Simulation summary

We ran PET-MAD-S 1.6 (machine-learned potential) on MgPbZnSnTe4 (#10) and found that its shear modulus (Hill average) is 22.16 GPa, its Young's modulus (Hill average) is 57.00 GPa, its Poisson's ratio (Hill average) is 0.286, its longitudinal speed of sound in a polycrystal is 3.347 km/s, its transverse speed of sound in a polycrystal is 1.833 km/s and its elastic Debye temperature is 197.7 K.
We ran HSE12 on Sn5GeSi3C (#8) (biaxial ε_∥ = -1.5%, (001) plane) and found that its density of states within about 0.2 eV of the Fermi level is 0.015 states/eV per atom, its energy relative to the unstrained cell is 4.798 meV/atom and its mean in-plane stress, positive in tension is -2.102 GPa.